Computed values

Task: estimate the ωB97M-V/SMD//B3LYP-D4 result for Si–Ge bond cleavage in Si(OH)3-GeH3 (a cluster model of SiGe) by HF together with H3O⁺ in aqueous solution (3 further explicit waters, etchant at 1 mol/L, its parts already together, associative path) (remark: this method missed its lab check; in ωB97M-V/SMD it lies below a neighboring minimum, so is no barrier from that side).
Answer: ΔG(TS3, 2 H transfers) vs. separated reactants at 25 °C 60.6 kJ/mol

Q: What does DLPNO-CCSD(T)/CBS//B3LYP-D4 plus ωB97M-V/SMD solvation give for the wet-etch step in which HF in water breaks the Si-O bond of the SiO2 cluster model Si(OH)2F-OSiH3 (4 further explicit waters, etchant at 1 mol/L, associative path) (remark: this method missed its lab check; in ωB97M-V/SMD it lies below a neighboring minimum, so is no barrier from that side)?
A: The free energy at 25 °C of the third activated complex (cleavage of the Si-O bond) with the separated reactants taken as zero is 38.5 kJ/mol.

Q: What does ωB97M-V/SMD//B3LYP-D4 give for the aqueous cleavage of the B-O bond of B(OH)F-OSi(OH)3 (a cluster model of borosilicate glass) by F⁻ with NH4⁺ (3 further explicit waters, etchant at 1 mol/L, its parts already together, associative path) (remark: this method missed its lab check; no saddle was found, so a constrained structure stands in for it)?
A: The free energy at 25 °C of the third activated complex (cleavage of the B-O bond) with the separated reactants taken as zero is 49.7 kJ/mol.

Task: estimate the PBE0-D3(BJ)/SMD//B3LYP-D4 result for the Si–C bond-breaking reaction of SiF3-C(SiH3)3 (a cluster modeling SiC or SiCO) with F⁻ in water (3 further explicit waters, etchant at 1 mol/L, associative path) (remark: this method missed its lab check; no saddle was found, so a constrained structure stands in for it).
Answer: Gibbs energy of the third transition state relative to the separated reactants (Si-C breaks, 25 °C) 81.6 kJ/mol